| Compound | Symmetry | Case | Method | Remark | Result |
|---|---|---|---|---|---|
| Ti3Fe2Zn | P4/mmm | - | DFT-PBEsol | - | bulk modulus 174 GPa |
| Cd3In2GaP3Se3 | Cm | - | MACE-MPA-0+D3(BJ) (machine-learned potential) | - | volume 25.8 Å³/atom |
| In6NP2As3 | P3m1 | - | r2SCAN+SOC | - | volume 25.3 Å³/atom |
| Lu2Sn2O7 (lutetium stannate) | C2/m | - | PBEsol+D3(BJ) | - | electron effective mass 0.38 m_e |
| K3SeO4H | P-43m | - | r2SCAN+D4 | - | volume 19.1 Å³/atom |
| SrInF6 | Fm-3m | - | PET-MAD-S 1.6 (machine-learned potential) | - | formation energy -2.86 eV/atom |
| HfSnSe4 | Cm | - | rVV10 | - | calculated band gap 0.36 eV |
| Ga5PAs4 | I-4m2 | -1.6% biaxial strain in the (001) plane | PET-MAD-S 1.6 (machine-learned potential) | without LO-TO splitting | highest zone-center phonon 357 cm-1 |
| SiSn | Pnnm | - | DFT-PBEsol | - | shear modulus (Hill average) 37.94 GPa; Young's modulus (Hill average) 94.54 GPa; Poisson's ratio (Hill average) 0.246; Vickers hardness (empirical estimate) 5.728 GPa; longitudinal speed of sound in a polycrystal 4.968 km/s; transverse speed of sound in a polycrystal 2.883 km/s |
| gamma-molybdenum monocarbide | - | +1% biaxial strain in the (0001) plane | DFT-PBEsol | - | density of states within about 0.2 eV of the Fermi level 0.215 states/eV per atom; mean Fermi velocity 5.713 10⁵ m/s; energy relative to the unstrained cell 4.914 meV/atom; mean in-plane stress, positive in tension 7.629 GPa |
| NaLiCdTiO4 | I-4 | - | DFT (r2SCAN) | - | volume 13.3 Å³/atom |
| CaZrCo2 | P4/mmm | on the lattice of CaZrIr2 | hybrid DFT (HSE06) | - | density of states within about 0.2 eV of the Fermi level 0.623 states/eV per atom; spin polarisation near the Fermi level -24.45 %; largest spin moment on one atom 1.681 μB |
| FeCu2Ga4 | I4/mmm | -2% biaxial strain in the (100) plane | hybrid DFT (HSE06) | - | volume 13.7 Å³/atom |
| NbWCuAl3 | R3m | - | MN15-L | - | calculated band gap 0.00 eV |
| MgLu2Al7 | P-4m2 | - | DFT (LDA) | - | volume 19.1 Å³/atom |
| TiSi3C4 | P3m1 | +0.8% uniaxial strain along [0001] | DFT (r2SCAN) | - | volume 11.1 Å³/atom |
| Cs2Sn2Te5S | P1 | - | DFT-PBEsol | - | density 4.946 g/cm³; mean distance to the nearest neighbour 2.828 Å; lattice constant a 7.697 Å; lattice constant b 7.773 Å; lattice constant c 8.109 Å; mean distance from S to its nearest neighbour 2.434 Å |
| Ni2In3 | P-3m1 | - | DFT (r2SCAN) | - | resistivity at 300 K 7.1 μΩ cm |
| CaPt3Ga4 | P4/mmm | - | DFT (LDA) | - | volume 17.8 Å³/atom |
| AlB2-type BaGa2 | P6/mmm | - | DFT-PBEsol | - | resistivity at 300 K 123.8 μΩ cm |
| LuNbAl4 | F-43m | - | MACE-MPA-0 (machine-learned potential) | - | lowest optical phonon at the zone centre (negative if imaginary) 101.4 cm⁻¹ |
| Sc2RuIn | P4/mmm | - | SG4 | - | formation energy -0.58 eV/atom |
| Hg3SSe2 | I-4m2 | on the lattice of Cd3SSe2 | DFT (r2SCAN) | without LO-TO splitting | highest zone-center phonon 236 cm-1 |
| vacancy-ordered double perovskite Rb2SnCl6 | Fm-3m | - | DFT (r2SCAN) | - | static dielectric constant 6.4 |